Calculated properties

Q: What does DFT-r2SCAN give for monoclinic Li2AgNpSe4 [P2/m]?
A: The worst-axis ρ_0λ is 74.5 ×10⁻¹⁶ Ω m².

Q: What does r2SCAN with HSE06 band edges give for an Al substitutional on Sn (AlSn) in cubic Ca6SnO8 [Fm-3m] (optimal growth conditions for forming the defect) (remark: further charges may be stable)?
A: The formation energy (charge 0, Fermi level at VBM) is 1.89 eV.

Task: estimate the DFT-r2SCAN result for the 197Au Mössbauer spectrum of rhombohedral ScPd3Au3 [R-3].
Answer: gold quadrupole splitting Δ 1.15 mm/s, electric field gradient V_zz at Au 10.7 ×10²¹ V/m² and η of the EFG at Au 0.28

Task: estimate the HSE06 + SOC result for Ba3Cd2Sb4 [C2/m].
Answer: intrinsic S at T = 300 K along the principal axis with the second-largest σ -6 uV/K